{"formula": "As substituting for Si at the Σ7 (321)[-111] symmetric tilt grain boundary in diamond-cubic Si", "case": "charge 0, one solute atom per 1.66 nm²", "xc": "PBEsol", "remark": "not checked against measurements; a carrier is delocalized, so it depends on the cell's size", "solute segregation energy to the lowest-energy site from a substitutional site in bulk Si (negative if bound) [eV]": -0.23}